Computed values

Task: estimate the linear response in LDA result for B2 CoAl (Pm-3m).
Answer: largest Stoner product 0.68

Q: What does linear response in LDA give for B2 Ca1 Co2 (I4/mmm)?
A: The largest Stoner product is 0.61.